First-principles data

Zr (P6_3/mmc), vacancy-mediated Au diffusion, replacing zirconium, with a zirconium-site vacancy as its partner by optB86b-vdW on r2SCAN geometries (remark: not checked against measurements) -> migration energy in the (001) plane 0.88 eV, upper bound on the 3D migration barrier 0.97 eV, highest transition-state energy among the impurity hops, referenced to the ground-state impurity–vacancy complex 0.88 eV, Eb(solute–vacancy), with Eb > 0 for attraction 0.12 eV
w-AlN, Os substituting for Al (Os_{Al}), charge -1, spin 1, about C3v symmetry, nucleus: N with 3 Al at 1.82 to 1.85 Å and 1 Os at 2.12 Å, 2.12 Å from the atom with the most spin, mean of 3 alike by DD-PBE0 on HSE06 geometries -> ¹⁴N Fermi contact hyperfine constant 2.11 MHz, ¹⁴N dipolar HFCC A_dip (A∥ = A_iso + 2A_dip) -1.42 MHz, ¹⁴N nuclear quadrupole coupling constant 1.28 MHz, spin-up minus spin-down electron count in the atom's Voronoi cell 0.116 electrons
a-InGaZnO (In:Ga:Zn = 1:1:2), O atom (neighbours Ga at 1.85 Å (which has 4 O), Zn at 1.90 Å (4 O), Ga at 1.94 Å (3 O); 3.09 Å from the defect) at an O vacancy holding one H (charge -1; as H on metal; the missing O was bonded to 1 Ga and 2 Zn; nearest metals Zn at 1.6 Å, Ga at 1.7 Å, Zn at 2.1 Å, Zn at 3.2 Å and Ga at 3.3 Å) by LAK ΔSCF on r2SCAN geometries (remark: not checked against measurements; a learned potential made the glass; it may ionize in a larger cell; metals trap two of the electrons, and in HSE06 such forms are almost never as stable as charge +1; without the cell's charged background, about 0.2 eV higher per unit of positive charge) -> ΔBE(O 1s) relative to the O mean in the defect-free film -0.19 eV
Si (P6_3/mmc), hexagonal-diamond structure, in tension along [2-1-10], other stresses relaxed by DFT (r2SCAN) -> lateral strain in the [0001] direction at 1% elongation -0.1 %, lateral strain in the [0001] direction at 2.5% elongation -0.3 %, lateral strain in the [0001] direction at 5% elongation -0.6 %, lateral strain in the [0001] direction at 7.5% elongation -0.8 %, lateral strain in the [0001] direction at 10% elongation -1.2 %, lateral strain in the [0001] direction at 12.5% elongation -1.6 %
amorphous In-Zn oxide (In:Zn = 1:1), Zn atom (bonded to 4 O at 1.90 to 2.02 Å), defect-free, quenched sample 7 by HSE06 on r2SCAN geometries (remark: such values missed their lab check; a learned potential made the glass) -> ⁶⁷Zn NQCC (C_Q) 15.0 MHz
Ti2N (P4_2/mnm), Fe substituting for Ti (Fe_{Ti}) by RPBE on r2SCAN geometries -> atomic magnetic moment of iron 2.05 μ_B
a single Ti adatom on bare C54-TiSi2(001), including any reaction with the surface by r2SCAN+rVV10 (remark: this method missed its lab check; may include a change of the surface itself; it reacts with the surface, and a lower structure may well be missing; the thin slab distorts; the surface is metastable, as it has a lower form) -> energy required to remove the adatom from the surface to vacuum as a free atom 7.20 eV
perovskite CaTiO3 with 1 K for Ca and 1 Nb for Ti per 8 formula units, stress-free P1 structure, one SQS configuration by r2SCAN+rVV10 (remark: not checked against measurements) -> proportion of the valence band edge derived from oxygen states 0.96, Ti contribution to the conduction band minimum 0.85, Nb contribution to the conduction band minimum 0.08
amorphous HfO2 capacitor with Ti3AlC(001) electrodes, Ti atom (bonded to 1 N at 2.01 Å, 1 O at 2.01 Å, 1 C at 2.08 Å and 2 Al at 2.89 to 3.11 Å; bonded to the added N; in the electrode's outer plane) at interstitial N (0.3 Å outside the electrode's outer plane) in a stack by PBEsol ΔSCF on r2SCAN geometries (remark: atoms' shifts narrowly missed their lab check; one small model of the interface; the stack's own moments are left out) -> Ti 2p CLS vs. the same atom with the defect absent 0.22 eV, Ti 2p ΔBE, initial-state part (with defect minus without, same atom) 0.10 eV, final-state contribution to the Ti 2p core-level shift relative to the same atom without the defect 0.12 eV
amorphous GeSe2, one H2O molecule, at one cell's bottleneck, centred 2.05 Å from the nearest atom of the undisturbed glass, closest contact H to Se 2.26 Å, at the transition state by r2SCAN+rVV10 (remark: a learned potential made the glass; a lower path may be missing) -> 7th highest harmonic frequency of the guest (host atoms fixed) 200 cm-1, 8th highest harmonic frequency of the guest (host atoms fixed) 110 cm-1
low-density amorphous structure of InGaZnO4 at 5.24 grams per cubic centimetre, In atom (neighbours O at 2.06, 2.10, 2.15 and 2.16 Å; nearest metal Zn at 2.91 Å; 1.86 Å from the defect) at an O vacancy with one H 3.8 Å away (charge 0; as H on metal; the missing O was bonded to 1 In and 2 Zn; the metals nearest to the vacant site are Zn at 1.8 Å, In at 1.9 Å, Zn at 2.1 Å, Zn at 2.5 Å and Zn at 3.2 Å) by LAK on r2SCAN geometries (remark: not checked against measurements; a learned potential made the glass; the isotropic part lacks core polarization; this form is never the stable one in HSE06) -> isotropic hyperfine constant A_iso of ¹¹⁵In 928 MHz, ¹¹⁵In hyperfine interaction along the principal axis of weakest coupling 873 MHz, ¹¹⁵In hyperfine interaction along the principal axis of second-strongest coupling 880 MHz, principal hyperfine parameter Aii of ¹¹⁵In (largest in magnitude) 1030 MHz
Ni3Si (Pm-3m), interstitial Ag by optB86b-vdW on r2SCAN geometries (remark: not checked against measurements; it pushes an atom of Ni off its site) -> dissolution energy of Ag, referenced to bulk Ag 4.68 eV
SiCl2(CH3)2 + HCl → SiCl3CH3 + CH4 (gas-phase protonolysis) by ωB97M-V//ωB97X-D3(BJ) -> Eckart tunnelling factor κ at 100 °C for the highest TS 1.2, Eckart tunnelling factor κ at 200 °C for the highest TS 1.1, Eckart tunnelling factor κ at 300 °C for the highest TS 1.1, Eckart tunnelling factor κ at 400 °C for the highest TS 1.1
ordered Hf0.5Zr0.5O2 (Pc), Si substituting for Hf (Si_{Hf}), total magnetic moment 0 μB for q = 0 and 1 μB for q = -1, metastable configuration at q = -1 by DFT (r2SCAN) (remark: it has rearranged away from the named sites; such values missed their lab check) -> energy released on relaxing charge state 0 from the equilibrium geometry of charge state -1 to its own 1.00 eV, Huang-Rhys parameter for charge state 0, from the relaxed geometry of charge state -1 24, ħω_eff, charge state q = 0, along the 0/-1 configuration coordinate 36 meV, ħω_eff, charge state q = -1, along the 0/-1 configuration coordinate 32 meV
SiO2(101) (α-cristobalite, 4.9 single silanols/nm²), band of the O-H stretch of weakly hydrogen-bonded OH bonded to Si (the lower in wavenumber of 2 such; 2 modes per cell) at the reacting site before the step O-H* + HfCl4 → O-HfCl3* + HCl, simulation cell of 1.6 nm² by r2SCAN+rVV10 (remark: such values missed their lab check in r2SCAN+rVV10; rough for a hydrogen-bonded group) -> anharmonic vibrational frequency in the Morse approximation 3499 cm-1
HfN (Fm-3m), vacancy-mediated Ca diffusion, replacing hafnium, with a hafnium-site vacancy as its partner by RPBE on r2SCAN geometries (remark: not checked against measurements) -> Eb(solute–vacancy), with Eb > 0 for attraction 0.03 eV
zinc-blende GaAs (F-43m), Mg on Ga's site next to Sn on Ga's site, charge 0, atom: As with 2 Ga at 2.43 Å, 1 Mg at 2.55 Å and 1 Sn at 2.57 Å, 2.6 Å from the defect by PBEsol ΔSCF on r2SCAN geometries (remark: such values missed their lab check; one k-point can split like atoms by about 0.3 eV) -> EB(As 3d) − EB(As 3d, perfect crystal) -0.13 eV
a-InGaZnO (In:Ga:Zn = 2:3:1), O atom (bonded to 1 In, 1 Ga and 1 Zn; 2.85 Å from the defect) at an O vacancy (charge 0; the missing O was bonded to 2 Ga and 1 Zn; nearest metals Ga at 1.5 Å, Zn at 1.8 Å, In at 2.5 Å, Ga at 3.0 Å and Zn at 3.2 Å) by DFT (r2SCAN) (remark: not checked against measurements; a learned potential made the glass; with the core hole its sign may differ) -> initial-state contribution to the O 1s binding energy shift from the average over O atoms in the defect-free film -0.39 eV, O 1s binding energy shift in the initial-state approximation, relative to the same atom without the defect -0.29 eV
wurtzite ZnO(10-10), initially bare, with O replaced by 2 Cl at 4.5 per nm², recoil ejection of ZnCl from the surface, kick away from the surface along its normal, on ZnCl as a whole incl. bridging ligands, 1 Zn-O, 2 Zn-Cl and 1 Cl-Zn anchoring bonds, Zn 1.23 Å below the topmost atom, 1.34 nm² cell, 0 K by r2SCAN molecular dynamics (remark: not checked against measurements; may be off, as the trajectory didn't conserve energy well; the threshold for a recoil of one of its atoms alone could be quite different) -> threshold energy for recoil ejection of Zn in the form of Zn2Cl4 9.01 eV
amorphous In-Ga oxide (In:Ga = 1:2), O atom (bonded to 1 In and 3 Ga; 2.59 Å from the defect) at interstitial H (charge -1; as H on metal; nearest metals Ga at 1.5 Å, Ga at 1.9 Å, Ga at 2.8 Å, In at 3.0 Å and Ga at 3.1 Å) by HSE06 on r2SCAN geometries (remark: such values missed their lab check; a learned potential made the glass; usually not the lowest form at this charge) -> NQCC C_Q for ¹⁷O 1.92 MHz
Mo3Si (Pm-3n), S bound to the Mo vacancy, S coordinated by 6 Mo and 3 Si by r2SCAN+rVV10 on rescaled r2SCAN geometries (remark: not checked against measurements) -> interstitial S–vacancy binding energy without zero-point correction (positive = attractive) 5.92 eV, Eb(S–vacancy) for interstitial S (positive = bound, incl. r²SCAN ZPE) 5.95 eV
pristine monoclinic HfO2(-111), surface O atom (bonded to 2 Hf, and to Ta of the adsorbate; 0.1 Å above the adsorbate-free surface's top heavy atom) beside intact adsorbed Ta(NMe2)5, adsorbed at a surface density of 0.76 × 10¹⁴ per cm² by r2SCAN on r2SCAN+rVV10 geometries (remark: partly dissociated, with a bond stretched by over 18%) -> atoms-in-molecules (AIM) charge on O in the ground state -1.28 e, Bader charge on O in the core-hole state, including the charge of the hole -0.79 e
clean Al(111), O atom (in OH; bonded to H, and to 2 Al of the surface) of the adsorbed product of the step H2O → OH* + H* (H2O dissociates at a bond to H), adsorbed at a surface density of 0.91 × 10¹⁴ per cm² by r2SCAN+rVV10 (remark: the product may have lower forms) -> O–H bond length 1.00 Å, d(O–Al_surf) 1.88 Å, height relative to the topmost heavy atom of the surface before adsorption 1.2 Å
bare Au(111), ordered monolayer of the sulfonic acid C12H26O3S (R-SO3H → RSO3* + ½ H2, R = dodecyl), 3.92 molecules per nm², 2 per cell by optB88-vdW on rev-vdW-DF2 geometries (remark: this kind of calculation missed its lab check; such changes were mostly too negative; noisy by about 0.05 eV; without the herringbone reconstruction) -> work-function modification Δϕ due to the coating -0.13 eV
non-crystalline TeO2, reaction Te-O + HF → Te-F + H-O of one molecule with one Te-O bond, one 1.89 Å bond screened for a low transition-state energy, first shell of attacked Te: 4 O, of leaving O: 2 Te at 107° from the bond, before the molecule is introduced by r2SCAN+rVV10 (remark: a learned potential made the glass) -> Bader effective charge of the Te being attacked 2.33 e, net Bader charge on the departing O -1.14 e
TaN (P-62m), In migration by the vacancy mechanism, on Ta's site, paired with a vacancy of Ta by DFT (r2SCAN) -> Bader atomic charge of indium in the transition-state configuration 1.63 e, magnetic moment of In at the transition state 0 μ_B, transition-state relaxation volume 3.9 Å³, closest In-N contact in the saddle-point configuration 2.23 Å
single Zn adatom on clean Ge(100)-p(2×2) with buckled dimers by transition-state theory on HSE06//r2SCAN+rVV10 with r2SCAN+rVV10's prefactor (remark: the same calculation in r2SCAN+rVV10 missed its lab check on barriers) -> rate constant k_hop(25 °C) per path, second easiest direction 440 s⁻¹, rate constant k_hop(100 °C) per path, second easiest direction 60000 s⁻¹, rate constant k_hop(250 °C) per path, second easiest direction 1.6e+07 s⁻¹, rate constant k_hop(400 °C) per path, second easiest direction 3.6e+08 s⁻¹
clean Co(0001), surface Co atom (bonded to 9 Co, and to C and O of the adsorbate; 0.1 Å above the adsorbate-free surface's top heavy atom) beside intact adsorbed acetone, adsorbed at a surface density of 1.19 × 10¹⁴ per cm² by r2SCAN on r2SCAN+rVV10 geometries -> atoms-in-molecules (AIM) charge on Co in the ground state 0.12 e, Bader charge on Co in the core-hole state, including the charge of the hole 0.01 e, Co local magnetic moment (spin part, ground state) 1.50 μ_B, local spin moment of Co in the presence of the core hole 0.30 μ_B
a-InGaZnO (In:Ga:Zn = 3:2:1), O atom (bonded to 2 In and 1 Zn; 3.96 Å from the defect) at an O vacancy holding one H (charge +1; as H on metal; the missing O was bonded to 1 In, 1 Ga and 2 Zn; nearest metals In at 2.0 Å, Zn at 2.1 Å, Zn at 2.3 Å, Ga at 2.5 Å and In at 3.6 Å) by HSE06 on r2SCAN geometries (remark: such values missed their lab check; a learned potential made the glass; includes a lasting rearrangement of the glass) -> NQCC C_Q for ¹⁷O 4.20 MHz
regular O atom near the a-Al2O3/a-InGaZn4O7 interface, 3.0 Å into the amorphous Al2O3 from interface 1, total charge +1, reaction: O-H → H on another O, sought towards the channel's middle by HISS (remark: one path at one site in one model; the top is that of the reactants' approach, before the bond breaks; not checked against measurements) -> forward reaction barrier 0.18 eV, reverse energy barrier 1.67 eV
La-doped wurtzite ZnO with La on 4.17% of cation sites and charge-compensating vacancies on 2.08% of cation sites, no applied stress, one quasirandom Zn45La2O48 supercell, lowest-energy route found for polarity inversion of 48 f.u., path unconstrained by HSE06 on r2SCAN+rVV10 geometries -> computed band gap Eg (at the transition state) 2.8 eV
rutile TiO2, Os substituting for Ti (Os_{Ti}), charge 0, spin 1, about D2h symmetry, nucleus: Ti with 6 O at 1.91 to 2.00 Å, 3.59 Å from the atom with the most spin, mean of 4 alike by PBEsol on HSE06 geometries -> spin-up minus spin-down electron count in the atom's Voronoi cell 0.031 electrons